How well do first-principles methods describe cubic Zn2Ti3O8?

Density: calculated: r2SCAN+U 4.54 g/cm³; HSE06 4.53 g/cm³; r2SCAN 4.55 g/cm³; r2SCANh 4.58 g/cm³ | lab: 4.52 g/cm³ (ordered spinel, X-ray density)